Calculated properties

ScAl4Ti5N10 in P3m1, (0001) surface
functional: DFT-r2SCAN
surface energy per unit area: 2.30 J m⁻²

Ni2Te3O8 in C2/c, (001) surface
functional: DFT-r2SCAN
surface energy per unit area: 0.51 J m⁻²

titanium tin oxide (TiSn6O8) in No. 216, (111) face
functional: DFT-r2SCAN
surface energy per unit area: 0.42 J m⁻²

Cd2SeS in R3m, (01-18) surface
functional: DFT-r2SCAN
surface energy per unit area: 0.40 J m⁻²